Task: estimate the WC result for the (110) surface of Ta2WMo (P4/mmm) (9.1 Å film) (remark: doubtful: it includes the strain energy of another functional's geometry).
Answer: specific surface energy 3.18 J/m²

Task: estimate the PET-OMAD-S+D3(BJ) (machine-learned potential) result for LiLuSTe(112̄0) (#156) (6.1-Å-thick slab).
Answer: specific surface energy 0.88 J/m²

Q: What does hybrid DFT (HSE06) give for BaPd₄Ge₄(001) (#87) (7.2-Å-thick slab) (remark: doubtful: it includes the strain energy of another functional's geometry)?
A: The specific surface energy is 0.75 J/m².

Q: What does HISS give for Cr₂Mn(112̄0) (#164) (9.8-Å-thick slab) (remark: doubtful: it includes the strain energy of another functional's geometry)?
A: The specific surface energy is 3.92 J/m².

Task: estimate the HSEsol result for Mg₃In₂Ga(010) (#65) (20.4-Å-thick slab) (remark: doubtful: it includes the strain energy of another functional's geometry).
Answer: specific surface energy 0.74 J/m²

Q: What does DFT (r2SCAN) give for Ba₂Y₂Ge₂O(100) (#139) (11.6-Å-thick slab)?
A: The specific surface energy is 1.06 J/m².

Task: estimate the SevenNet-l3i5 (machine-learned potential) result for Na₂PtS₂(100) (#36) (5.3-Å-thick slab).
Answer: specific surface energy 1.00 J/m²

Task: estimate the DFT (r2SCAN) result for Si₄C(101) (#141) (10.4-Å-thick slab).
Answer: specific surface energy 1.21 J/m²

Q: What does DFT (PBEsol) give for the (001) surface of Sr3Rh4Zn2 (C2/m) (8.3 Å film)?
A: The specific surface energy is 1.07 J/m².

Task: estimate the DFT (PBEsol) result for HfV₆Ge₆(101̄1) (#191) (11.7-Å-thick slab).
Answer: specific surface energy 2.11 J/m²

Q: What does DFT (r2SCAN) give for the (010) surface of Cs4RhO4 (C2/m) (9.9 Å film)?
A: The specific surface energy is 0.48 J/m².

Task: estimate the MACE-MPA-0 (machine-learned potential) result for Ti₂W₂C₃(010) (#12) (7.6-Å-thick slab).
Answer: specific surface energy 3.22 J/m²

Q: What does PET-OMat-S (machine-learned potential) give for the (100) surface of MgRh2Zn2 (P4/mbm) (10.3 Å film)?
A: The specific surface energy is 1.43 J/m².

Task: estimate the optB88-vdW result for the (110) surface of La4YIn5 (P4/mmm) (8.1 Å film) (remark: doubtful: it includes the strain energy of another functional's geometry).
Answer: specific surface energy 0.95 J/m²

Q: What does DFT (r2SCAN) give for CoCu₈(100) (#139) (11.3-Å-thick slab)?
A: The specific surface energy is 1.86 J/m².

Task: estimate the DFT (r2SCAN) result for Mg₆S₅Se(010) (#12) (11.1-Å-thick slab).
Answer: specific surface energy 1.06 J/m²

Task: estimate the DFT (r2SCAN) result for the (001) surface of ZrTiO4 (C2/m) (14.4 Å film).
Answer: specific surface energy 1.39 J/m²

Task: estimate the DFT (PBEsol) result for Y₃Fe₂B₂N₃(100) (#139) (3.4-Å-thick slab).
Answer: specific surface energy 2.23 J/m²

Q: What does r²SCAN+rVV10 give for MoRh₃Zn₂(110) (#123) (6.0-Å-thick slab)?
A: The specific surface energy is 2.58 J/m².

Q: What does DFT (PBEsol) give for Co₂PtNi(100) (#139) (5.4-Å-thick slab)?
A: The specific surface energy is 2.72 J/m².

Task: estimate the r²SCAN+D3(BJ) result for Sc₄TiIr₅(110) (#123) (8.7-Å-thick slab).
Answer: specific surface energy 2.45 J/m²

Task: estimate the DFT-LDA result for the (010) surface of Ta3W2Mo3 (Immm) (4.5 Å film) (remark: doubtful: it includes the strain energy of another functional's geometry).
Answer: specific surface energy 3.40 J/m²

Task: estimate the SevenNet-l3i5 (machine-learned potential) result for Sr₃RhIn₃Sn₂(101̄0) (#189) (6.7-Å-thick slab).
Answer: specific surface energy 0.42 J/m²

Q: What does DFT (r2SCAN) give for AuAsTe(100) (#12) (11.8-Å-thick slab)?
A: The specific surface energy is 0.27 J/m².

Task: estimate the DFT (PBEsol) result for Au₅Cu₂(100) (#15) (12.6-Å-thick slab).
Answer: specific surface energy 1.36 J/m²

Task: estimate the DFT (PBEsol) result for Y₃Pd₂Zn(101̄0) (#164) (4.3-Å-thick slab).
Answer: specific surface energy 1.24 J/m²

Q: What does HSEsol give for La₆PSb₅(010) (#12) (20.3-Å-thick slab) (remark: doubtful: it includes the strain energy of another functional's geometry)?
A: The specific surface energy is 1.04 J/m².

Q: What does r²SCAN+D3(BJ)-ATM+SOC give for Cd₃ZnSTe₃(112̄0) (#160) (8.8-Å-thick slab) (remark: doubtful: it includes the strain energy of another functional's geometry)?
A: The specific surface energy is 0.34 J/m².

Q: What does DFT (PBEsol) give for RuNi(112̄0) (#156) (6.6-Å-thick slab)?
A: The specific surface energy is 3.06 J/m².

Q: What does DFT (PBEsol) give for HfMoSi₄(110) (#123) (9.1-Å-thick slab)?
A: The specific surface energy is 1.98 J/m².

Task: estimate the SevenNet-0 (machine-learned potential) result for hexagonal La₂O₃(101̄1) (5.9-Å-thick slab).
Answer: specific surface energy 0.73 J/m²

Q: What does MACE-MPA-0 (machine-learned potential) give for BiSb₃Se₆(010) (#11) (8.0-Å-thick slab)?
A: The specific surface energy is 0.15 J/m².